{"formula": "C11b WSi2", "case": "-1% (100) biaxial strain", "xc": "MACE-MPA-0 (machine-learned potential)", "lowest zone-center optical phonon frequency (negative if imaginary) [cm^-1]": 248.1}
{"formula": "CrPtS4", "sg": "P2/m", "case": "+2% (100) biaxial strain", "xc": "rVV10", "mean atomic volume [Å³ per atom]": 18.7}